1. Hg10GeTcSe4S8 (P1), (011) surface: r²SCAN+rVV10 (remark: perhaps lowered by a distortion) surface energy σ 0.28 J/m²